Compound	System	Method	Remark	Result
clean (111) surface of copper	tricarbonyl(trimethylenemethane)ruthenium adsorbed on a full inhibitor layer of p-toluidine (bound by toluidine → C7H8N* + ½ H2; 4.0 per nm²), less one molecule per cell,, 1.48 nm² slab cell, gas phase at 10 Pa	transition-state theory on optB88-vdW//r2SCAN+rVV10	not checked against measurements; with estimated vibrations	log10 of the equilibrium fractional coverage by the intact molecule, ignoring reactions (250 °C) -6.9
clean (110) surface of tungsten	Mo(CO)6 adsorbed on a full inhibitor layer of (dimethylamino)dimethyl(octyl)silane (bound by SiMe2(nOct)(NMe2) → SiC11H26N* + CH3*; 1.3 per nm²), 1.48 nm² slab cell, gas phase at 10 Pa	transition-state theory on r2SCAN+rVV10	not checked against measurements; it binds more strongly between the inhibitors; with estimated vibrations	log10 of the equilibrium fractional coverage by the intact molecule, ignoring reactions (250 °C) -6.9
clean TiN(100) surface	MoCl5 adsorbed on a full inhibitor layer of methanesulfonic acid (bound by MeSO3H → CH3SO3* + ½ H2; 5.6 per nm²), 1.78 nm² slab cell, gas phase at 10 Pa	transition-state theory on r2SCAN+rVV10	not checked against measurements; the adsorbed precursor is ionized, so this holds only at about one per cell; with estimated vibrations	log10 of the equilibrium fractional coverage by the intact molecule, ignoring reactions (400 °C) -5.8
amorphous Si3N4 with 4.3 NH2 and 4.3 NH per nm²	tetrakis(dimethylamido)hafnium adsorbed on a full inhibitor layer of octylphosphonic acid (bound by OctPO3H2 + NH2* → PC8H18O3* + NH3; 4.3 per nm²), less one molecule per cell,, 1.16 nm² cell, gas at 10 Pa	transition-state theory on optB88-vdW//r2SCAN+rVV10	not checked against measurements; one patch of a glass that a learned potential made; the reference layer relaxed to a lower form; the slab has a lower form; with estimated vibrations	log10 of the equilibrium fractional coverage by the intact molecule, ignoring reactions (250 °C) -7.2
a-SiO2 (4.1 OH/nm²)	H2O adsorbed on a full inhibitor layer of octylphosphonic acid (bound by OctPO3H2 + OH* → PC8H18O3* + H2O; 4.1 per nm²), 1.45 nm² slab cell, gas phase at 10 Pa	transition-state theory on rev-vdW-DF2//r2SCAN+rVV10	r2SCAN+rVV10 missed its lab check on layers' densities and losses; one patch of a glass that a learned potential made; the reference surface relaxed to a lower form; the slab has a lower form	log10 of the equilibrium fractional coverage by the intact molecule, ignoring reactions (250 °C) -5.3
amorphous HfO2 with 6.7 F per nm²	HfCl4 adsorbed on a full inhibitor layer of aniline (bound by aniline → aniline*; 3.3 per nm²), 1.19 nm² cell, gas at 10 Pa	transition-state theory on rev-vdW-DF2//r2SCAN+rVV10	not checked against measurements; one patch of a glass that a learned potential made; the slab has a lower form; with estimated vibrations	log10 of the equilibrium fractional coverage by the intact molecule, ignoring reactions (250 °C) -9.1
Mo(110), with half a layer of O in threefold hollows (2×1)	MoO2Cl2 adsorbed on a full inhibitor layer of butanethiol (bound by BuSH → C4H9S* + ½ H2; 5.0 per nm²), less one molecule per cell,, 1.82 nm² cell, gas at 10 Pa	transition-state theory on optB88-vdW//r2SCAN+rVV10	not checked against measurements; the reference layer relaxed to a lower form; with estimated vibrations	log10 of the equilibrium fractional coverage by the intact molecule, ignoring reactions (400 °C) -7.8
clean (0001) surface of ruthenium	H2O adsorbed on a full inhibitor layer of pivalic acid (bound by tBuCOOH → C5H9O2* + ½ H2; 3.8 per nm²), 1.57 nm² slab cell, gas phase at 10 Pa	transition-state theory on rev-vdW-DF2//r2SCAN+rVV10	r2SCAN+rVV10 missed its lab check on layers' densities and losses	log10 of the equilibrium fractional coverage by the intact molecule, ignoring reactions (250 °C) -4.3
bare tetragonal W2N(001), of the β-Mo2N type	bis(ethylcyclopentadienyl)ruthenium adsorbed on a full inhibitor layer of (dimethylamino)trimethylsilane (bound by SiMe3(NMe2) → SiC5H14N* + ½ H2; 2.0 per nm²), less one molecule per cell,, 1.46 nm² cell, gas at 10 Pa	transition-state theory on optB88-vdW//r2SCAN+rVV10	not checked against measurements; its electronic state is in doubt; the slab has a lower form; with estimated vibrations	log10 of the equilibrium fractional coverage by the intact molecule, ignoring reactions (250 °C) -4.6
hexagonal La2O3(0001) surface with a hydroxyl density of 10.0 OH/nm²	bis(ethylcyclopentadienyl)ruthenium adsorbed on a full inhibitor layer of butanethiol (bound by BuSH + OH* → C4H9S* + H2O; 5.8 per nm²), 1.20 nm² slab cell, gas phase at 10 Pa	transition-state theory on optB88-vdW//r2SCAN+rVV10	not checked against measurements; crowded by its periodic images; the slab has a lower form; the surface has many forms, and lower ones may exist; with estimated vibrations	log10 of the equilibrium fractional coverage by the intact molecule, ignoring reactions (250 °C) -7.8
unpassivated (010)-oriented NiSi (Pnma axes, with b the smallest lattice constant)	MoF6 adsorbed, 1.13 nm² slab cell, gas phase at 10 Pa	transition-state theory on rev-vdW-DF2//r2SCAN+rVV10	not checked against measurements; a lower, reacted state exists; the adsorbed molecule has a nearly broken bond; the slab has a lower form	log10 of the equilibrium fractional coverage by the intact molecule, ignoring reactions (250 °C) 0.0
a-Al2O3 (7.2 OH/nm²)	H2O adsorbed on a full inhibitor layer of butylphosphonic acid (bound by BuPO3H2 + OH* → PC4H10O3* + H2O; 5.4 per nm²), 1.11 nm² slab cell, gas phase at 10 Pa	transition-state theory on rev-vdW-DF2//r2SCAN+rVV10	r2SCAN+rVV10 missed its lab check on layers' densities and losses; one patch of a glass that a learned potential made; the reference surface relaxed to a lower form; the slab has a lower form	log10 of the equilibrium fractional coverage by the intact molecule, ignoring reactions (250 °C) -9.3
monoclinic ZrO2(-111), hydroxylated (4.5 bridging OH per nm²)	tris(acetylacetonato)ruthenium adsorbed, 1.33 nm² slab cell, gas phase at 10 Pa	transition-state theory on r2SCAN+rVV10	not checked against measurements; a lower, reacted state exists	log10 of the equilibrium fractional coverage by the intact molecule, ignoring reactions (250 °C) -4.5
2×1 reconstruction of Si(100) with one OH and one H coadsorbed on each dimer and OH at the same end of every dimer in a row	MoCl5 adsorbed, 1.18 nm² slab cell, gas phase at 10 Pa	transition-state theory on rev-vdW-DF2//r2SCAN+rVV10	not checked against measurements; a lower, reacted state exists; includes a surface proton's move	log10 of the equilibrium fractional coverage by the intact molecule, ignoring reactions (250 °C) -0.5
bare TiC(100)	(cyclopentadienyl)tris(dimethylamido)hafnium adsorbed, 1.21 nm² cell, gas at 10 Pa	transition-state theory on r2SCAN+rVV10	not checked against measurements	log10 of the equilibrium fractional coverage by the intact molecule, ignoring reactions (250 °C) -4.6
wz-CoO(0001) with 5.7 bridging OH nm⁻², as a model of the native oxide on cobalt	trimethoxy(propyl)silane adsorbed, 1.40 nm² slab cell, gas phase at 10 Pa	transition-state theory on HSE06-D3(BJ)//r2SCAN+rVV10	not checked against measurements; includes a rearrangement of the surface	log10 of the equilibrium fractional coverage by the intact molecule, ignoring reactions (250 °C) -5.1
W-terminated WC(0001), bare	HfCl4 adsorbed on a full inhibitor layer of aniline (bound by aniline → C6H6N* + ½ H2; 3.4 per nm²), 0.88 nm² slab cell, gas phase at 10 Pa	transition-state theory on r2SCAN+rVV10	not checked against measurements; the layer has a lower form; with estimated vibrations	log10 of the equilibrium fractional coverage by the intact molecule, ignoring reactions (250 °C) -5.3
clean (0001) surface of cobalt	MoCl5 adsorbed on a full inhibitor layer of trimethoxy(propyl)silane (bound by Si(nPr)(OMe)3 → SiC6H15O3* + ½ H2; 1.4 per nm²), 1.47 nm² slab cell, gas phase at 10 Pa	transition-state theory on r2SCAN+rVV10	not checked against measurements; with estimated vibrations	log10 of the equilibrium fractional coverage by the intact molecule, ignoring reactions (400 °C) 0.0
Si0.5Ge0.5(100)-(2×1) slab with one H adsorbed on each atom of the surface dimers	B2H6 adsorbed, 1.22 nm² slab cell, gas phase at 10 Pa	transition-state theory on HSE06-D3(BJ)//r2SCAN+rVV10	not checked against measurements; one random arrangement of the alloy	log10 of the equilibrium fractional coverage by the intact molecule, ignoring reactions (250 °C) -8.1
disordered RuO2 layer on Ru(0001), with 3.8 OH per nm² (a model of ruthenium's native oxide)	trimethylaluminium adsorbed, 1.57 nm² slab cell, gas phase at 10 Pa	transition-state theory on rev-vdW-DF2//r2SCAN+rVV10	not checked against measurements; a lower, reacted state exists; includes a change of the surface's moments; includes a rearrangement of the surface; its electronic state is in doubt; one patch of a glass that a learned potential made	log10 of the equilibrium fractional coverage by the intact molecule, ignoring reactions (250 °C) -0.3
distorted cubic TaN(100), bare	MoCl5 adsorbed on a full inhibitor layer of (dimethylamino)trimethylsilane (bound by SiMe3(NMe2) → SiC5H14N* + ½ H2; 1.9 per nm²), less one molecule per cell,, 1.54 nm² slab cell, gas phase at 10 Pa	transition-state theory on rev-vdW-DF2//r2SCAN+rVV10	not checked against measurements; its electronic state is in doubt; the ideal slab's distortion is peculiar to this cell; with estimated vibrations	log10 of the equilibrium fractional coverage by the intact molecule, ignoring reactions (400 °C) 0.0
clean (111) face of CoSi2 exposing a Si-Co-Si triple layer	MoCl5 adsorbed on a full inhibitor layer of (dimethylamino)trimethylsilane (bound by SiMe3(NMe2) → SiC5H14N* + H*; 2.7 per nm²), 1.10 nm² slab cell, gas phase at 10 Pa	transition-state theory on r2SCAN+rVV10	not checked against measurements; the adsorbed precursor is ionized, so this holds only at about one per cell; with estimated vibrations	log10 of the equilibrium fractional coverage by the intact molecule, ignoring reactions (400 °C) -5.3